Simulation summary

Mo3SiP2 (No. 187)
functional: r2SCAN meta-GGA
ρ: 7.19 g/cm3
energy relative to competing phases: 42 meV per atom
E_coh: 5.30 eV per atom
density of states at the Fermi level: 0.48 per eV per atom

ReV2Si6 (No. 21)
functional: r2SCAN meta-GGA
ρ: 6.71 g/cm3
energy relative to competing phases: 19 meV per atom
E_coh: 5.41 eV per atom
density of states at the Fermi level: 0.35 per eV per atom

MoLiO3 (No. 2)
functional: r2SCAN meta-GGA
ρ: 4.73 g/cm3
energy relative to competing phases: 61 meV per atom
E_coh: 5.34 eV per atom

HgPt2Se3 (P-3m1)
functional: r2SCAN meta-GGA
ρ: 10.65 g/cm3
energy relative to competing phases: -47 meV per atom
E_coh: 3.67 eV per atom
density of states at the Fermi level: 0.12 per eV per atom
experiment: density 10.9 g/cm³ (jacutingaite, synthetic)

ScAuSe2 (No. 166)
functional: r2SCAN meta-GGA
ρ: 6.36 g/cm3
E_coh: 4.32 eV per atom

LuInGa2O6 (P-1)
functional: r2SCAN meta-GGA
ρ: 6.90 g/cm3

InAlO3 (P63/mmc)
functional: r²SCAN+rVV10
ρ: 5.84 g/cm3
energy relative to competing phases: 31 meV per atom
E_coh: 5.60 eV per atom

GaKAs (No. 187)
functional: r2SCAN meta-GGA
ρ: 3.58 g/cm3
energy relative to competing phases: 233 meV per atom
E_coh: 2.51 eV per atom
density of states at the Fermi level: 0.76 per eV per atom